Calculated properties

formula & symmetry & case & functional & remark & result \\
\hline
Cs2PbSnI3Cl3 & Pmmm & - & PET-OMat-S (machine-learned potential) & - & K0 18 GPa \\
MoN & P6₃/mmc & neutral vacant Mo site (VMo) (site 2 of 2), 32-atom simulation cell & revPBE & - & D(E) averaged from about 0.4 eV below to about 0.4 eV above EF 0.421 states/eV per atom \\
Al₂SSe & R3m & nanosheet, 3-layer stack & PBE+rVV10L & doubtful & EA 4.12 eV \\
ilmenite O₃SnZn(101̄1) surface & - & slab thickness = 8.9 Å & PBE+D3 & - & VBM depth below vacuum 6.52 eV \\